r2SCAN+rVV10 run on RbCuS [Pnma] finished: VB1–VB2 splitting = 0.00 eV
r2SCAN run on Gd3Si2S8Br [C2/c] finished: principal component of the electric field gradient at the silicon site = -1.03 ×10²¹ V/m², Si quadrupolar asymmetry parameter η_Q = 0.02, principal component of the electric field gradient at the bromine site = -13.0 ×10²¹ V/m², Br quadrupolar asymmetry parameter η_Q = 0.10, magnitude of the Br quadrupole coupling constant = 97.0 MHz, maximum bromine nuclear quadrupole resonance (NQR) frequency = 48.6 MHz